DFT results

| crystal | symmetry | functional | result |
|---|---|---|---|
| CuPd8Sb2 | Immm | r²SCAN | resistivity–mean free path product along the worst axis 19.5 ×10⁻¹⁶ Ω m² |
| CuTiHf4 | P4/mmm | r²SCAN | partial DOS of Hf 5d states at EF per eV and Hf atom 0.63; partial DOS of Ti 3d states at EF per eV and Ti atom 1.03; partial DOS of Cu 3d states at EF per eV and Cu atom 0.087 |